First-principles data

| compound | case | theory | remark | result |
|---|---|---|---|---|
| GaAlAs2 (P-4m2) with a substitutional Cd concentration of 6.8×10²⁰/cm³ (6.25% of Ga lattice sites) | ordered alloy, periodic array of neutral dopants, at the undoped r2SCAN lattice, no spin-orbit coupling | HSE06 on r²SCAN geometries | not checked against measurements | number of mobile holes per impurity atom 1; theoretical band gap E_g of the undoped host 1.825 eV |
| β-Si3N4(0001) with 6.0 NH2 and 6.0 NH per nm² | band of the antisymmetric Si-N stretch of N bonded to Hf and two Si (one mode per cell) at the reacting site after the step N-H* + HfCl4 → N-HfCl3* + HCl, 1.5 nm² cell | PBEsol | such values missed their lab check in r2SCAN+rVV10; the product may have lower forms | harmonic wavenumber 1031 cm^-1 |